Computed values

## SiO2/relaxed Si0.5Ge0.5(001), Ge dangling bond (backed by two Si and one Ge) (charge -1; 0.7 Å into the Si0.5Ge0.5 from the interface; nearest its centre are Ge at 0.0 Å, Si at 2.5 Å and Si at 2.5 Å) in a stack
PBEsol on HSE06 geometries results
remark: atoms' shifts narrowly missed their lab check; one small model of the interface; the alloy is an ordered stand-in
defect-induced initial-state Ge 2p core-level shift for one atom 0.0 Å from the defect center: -1.15 eV
initial-state ΔBE(Si 2p) due to the defect (single atom, lower ΔBE of 2 site types 2.5 Å from defect center): -0.69 eV
initial-state ΔBE(Si 2p) due to the defect (single atom, higher ΔBE of 2 site types 2.5 Å from defect center): -0.53 eV
defect-induced initial-state Ge 2p core-level shift for one atom 2.5 Å from the defect center: -0.53 eV
defect-induced initial-state O 1s core-level shift for one atom 3.1 Å from the defect center: -0.38 eV
initial-state ΔBE(O 1s) due to the defect (single atom, lower ΔBE of 2 site types 3.4 Å from defect center): -0.59 eV

## (001)Ge/GeO2 structure, Ge dangling bond (backed by two Ge and one O) (charge -1; 0.3 Å into the Ge from the interface; nearest its centre are Ge at 0.0 Å, O at 1.8 Å and Ge at 2.6 Å) in a stack
PBEsol on HSE06 geometries results
remark: atoms' shifts narrowly missed their lab check; one small model of the interface
defect-induced initial-state Ge 2p core-level shift for one atom 3.5 Å from the defect center: -0.28 eV
defect-induced initial-state O 1s core-level shift for one atom 3.6 Å from the defect center: -0.12 eV
defect-induced initial-state Ge 2p core-level shift for one atom 3.6 Å from the defect center: -0.12 eV
defect-induced initial-state O 1s core-level shift for one atom 3.9 Å from the defect center: -0.20 eV
defect-induced initial-state Ge 2p core-level shift for one atom 4.0 Å from the defect center: -0.29 eV
defect-induced initial-state Ge 2p core-level shift for one atom 4.1 Å from the defect center: -0.09 eV